Calculated properties

| compound | system | functional | remark | shortest bond length Si-N [Å] | longest bond length Si-N [Å] | bond length Si-Cl (to the adsorbate) [Å] |
|---|---|---|---|---|---|---|
| pristine β-Si3N4(0001) | surface Si atom (bonded to 3 N, and to Cl of the adsorbate; 0.4 Å below the adsorbate-free surface's top heavy atom) beside intact adsorbed SiCl4, surface coverage 0.67 nm⁻² | r2SCAN+rVV10 | the surface is metastable, as it has a lower form; at best metastable, as a reacted form is lower | 1.67 | 1.72 | 2.19 |